When a neutral B_i center in Mg2RuPt9 [#123] (periodic cell with 24 atoms) is calculated with OFR2, the density of states within about 0.4 eV of the Fermi level is 0.876 states/eV per atom.

We ran GGA-PBEsol on a neutral V_In center (site 5 of 5) in In5GaP5Sb [#25] (24-site supercell, all Δμ = 0 relative to the elemental phases) (remark: doubtful) and found that its formation energy is 4.0 eV.

We ran GGA-PBEsol on YZrCu2Ga2(11-20) surface [#187] (d_slab = 8.5 Å) and found that its surface energy is 1.8 J/m².

We ran PET-OMAD-S (machine-learned potential) on K4AuBr2Cl [#10] and found that its volume is 34 Å³ per atom.

We ran HISS+SOC on the (100) surface of CaRhSiN [P4/nmm] (5.8 Å film) (remark: doubtful: it includes the strain energy of another functional's geometry) and found that its surface energy is 1.6 J/m².

We ran DFT-LDA on a Zn_Cu center in ScCu4Sn [#216] (1 of 16 replaced) and found that its density of states within about 0.4 eV of the Fermi level is 0.619 states/eV per atom.

We ran r²SCAN on the (001) surface of NaAsS2 [C2/c] (11.0 Å film) and found that its surface energy is 0.1 J/m².

We ran MS-PBEl on VAsTe [#71] and found that its theoretical band gap is 0.0 eV.

We ran r²SCAN on Ga12Sn3Sb6TeS2 [#42] and found that its volume is 28 Å³ per atom.

When the (110) surface of ZrTaRu [I4mm] (11.3 Å film) is calculated with r²SCAN, the work function is 4.1 eV.

We ran HSE on a neutral Bi_Te center in La2BiSbTe2 [#115] (periodic cell with 24 atoms) and found that its theoretical gap between filled and empty levels is 0.000 eV.

When Nb3B4(100) surface [#71] (d_slab = 7.8 Å) is calculated with r2SCAN+SOC, the density of states within about 0.2 eV of the Fermi level is 0.272 states/eV per atom.

When the (10-10) surface of TaCrGe [P-62m] (5.8 Å film) is calculated with r²SCAN, the theoretical band gap is 0.0 eV.

When a neutral V_Ge center in Ti3GeN2 [#194] (periodic cell with 48 atoms) is calculated with DFT-LDA, the density of states within about 0.4 eV of the Fermi level is 0.511 states/eV per atom.

When V5Pd7(110) surface [#12] (d_slab = 10.3 Å) is calculated with HSE, the density of states within about 0.2 eV of the Fermi level is 0.571 states/eV per atom.

We ran MS-PBEl on V substituting for S in β-GaS [P63/mmc] (1 in 16) (remark: doubtful: the moment doesn't fit the electron count, so bands are partly filled on this k-mesh) and found that its theoretical gap between filled and empty levels is 0.000 eV.

When a Ca_Na center in CsNaPH [#156] (1 of 9 replaced) is calculated with GGA-PBEsol, the substitution energy is -0.1 eV.

When Y2TaNbN4O2 [#5] is calculated with GGA-PBEsol, the mean distance from Ta to its 6 nearest neighbours is 2.051 Å and the mean distance from Nb to its 6 nearest neighbours is 2.053 Å.

We ran MS-PBEl on the (100) surface of BeZn4Se3Te2 [Imm2] (8.1 Å film) and found that its ionization energy is 5.3 eV.

We ran LDA+U on a Ni_S center in SO3 [#14] (1 of 8 replaced) and found that its net spin moment of the cell is 2 μB and its largest spin moment on one atom is 0.757 μB.

When a Fe_Rh center in NbRhNi4 [#216] (1 of 4 replaced) is calculated with r²SCAN (remark: doubtful: the cells may be in different spin or electronic states, so their differences needn't come from the stated change), the substitution energy is 0.3 eV.

When a neutral Na_i center in KNa2 [#194] (K-rich environment, 36 atoms per supercell) is calculated with AM05 (remark: doubtful: it includes the strain energy of another functional's geometry), the formation energy is 0.5 eV.

We ran vdW-DF2 on a Fe_Ru center in WRuNi2 [#119] (1 of 8 replaced) and found that its density of states within about 0.4 eV of the Fermi level is 0.979 states/eV per atom, its spin polarisation near the Fermi level is -3.50 %, its net spin moment of the cell is 0.951 μB and its largest spin moment on one atom is 1.129 μB.

When Sn2GeS6 [C2/m] is calculated with rev-vdW-DF2, the volume is 22 Å³ per atom.